First-principles data

1. CoPtGeSi (P4mm, tetragonal): optB88-vdW computed bandgap energy 0.0 eV